Simulation summary

Task: estimate the r²SCAN+D4 result for orthorhombic Al2Ca2O5 (space group Ima2, #46).
Answer: calculated direct gap Eg,dir 4.379 eV